First-principles data

## TiN (Fm-3m, No. 225), (100) cleavage with C occupying interstitial sites on the fracture plane, 2.79 C per nm² or 1 per 4 primitive cells of the plane, neutral cell, cut between atomic planes 2.12 Å apart, with Ti and N outermost on both sides
PBEsol on rescaled r2SCAN geometries results
remark: not checked against measurements; on the face the guest exchanges with a host atom
relaxed ΔW_sep per C atom (bulk-to-surface E_seg, negative if embrittling): -3.76 eV
relative shift of the relaxed separation work from the pure-crystal value: -57.3 %
ideal work of separation to form two relaxed surfaces: 1.272 J/m2